| Crystal | Space group | Case | Functional | Result |
|---|---|---|---|---|
| Li18Cd11Sn9SbHS39 | P1 | - | r²SCAN | density 3.47 g/cm³ |
| (100)-oriented Zr2CO surface | Fd-3m | - | r²SCAN | adsorption energy of whole NH3 in r2SCAN -1.01 eV |
| ScIn5GaAl5TeS17 | P1 | - | G0W0@r2SCAN, before the exciton | calculated band gap by G0W0, before the exciton 3.56 eV |
| Mo3As | Pm-3n | (310) surface | r²SCAN | work function 4.46 eV |
| BaRuIrB2 | C2/c | - | r²SCAN | density 9.37 g/cm³; energy above competing phases 66 meV/atom; cohesive energy 6.01 eV/atom; states at Fermi level 0.35 per eV per atom |
| YHf2Re6 | P63/mmc | (0001) surface | r²SCAN | surface energy 2.22 J/m² |
| (110)-oriented Sr2LaMoO5N surface | Cmc2_1 | - | r²SCAN | ionization energy 4.97 eV |
| Hf2SbN2 | Fddd | - | r²SCAN | bulk modulus 112 GPa |
| LiCu4Cd10Ga5S20 | P2 | In at the Cd position | derived from HSE06, and from a hydrogen-like model (on r2SCAN's band mass), and from the study of a defect (r2SCAN, against HSE06's band edges) | formation energy of the ionised donor at the conduction-band bottom 0.75 eV |
| K12SiTe3F10 | Im-3m | - | G0W0@r2SCAN | calculated excess of the least direct gap over the band gap by G0W0, before the exciton 0.00 eV |
| Nb5Rh6Sb6 | Cm | - | r²SCAN | bulk modulus 154 GPa |
| Th2HfSnC2 | P6_3/mmc | - | PBEsol | density 11.11 g/cm³; energy above competing phases 116 meV/atom; states at Fermi level 0.43 per eV per atom |
| NaSrSmO3 | Imm2 | - | r²SCAN | formation energy -2.94 eV per atom |
| (0001)-oriented CH surface | P-3m1 | - | r2SCAN+rVV10 | surface energy 0.14 J/m² |
| Ir15Ga16 | Fm-3m | - | r²SCAN | magnetic moment 0.00 μB per atom |
| Na2La2Ti2GeO10 | I4/mmm | - | r²SCAN | shear modulus 68 GPa; Young's modulus 176 GPa |
| Sc2NiAl4Ge2 | I4/mmm | - | r²SCAN | shear modulus 66 GPa; Young's modulus 163 GPa |
| Co2Ni5Al | I4/mmm | - | r²SCAN | shear modulus 79 GPa; Young's modulus 210 GPa |
| (104)-oriented Co3Rh3Al2 surface | P4/mmm | - | r²SCAN | surface energy 2.19 J/m² |
| LiAlSi2As4 | P-42c | - | r²SCAN | magnetic moment 0.00 μB per atom |
| Y4PoTe5 | Pmc2_1 | - | HSE06 | calculated band gap 0.55 eV |
| Ag3ScIn2Te6 | I-42d | - | r2SCAN+rVV10 | density 5.63 g/cm³; energy above competing phases 65 meV/atom; cohesive energy 3.28 eV/atom |
| Fe2NiAl3 | Pmmm | - | r²SCAN | magnetic moment 0.00 μB per atom |
| Zn15Al | P-6m2 | - | r2SCAN+rVV10 | bulk modulus 86 GPa |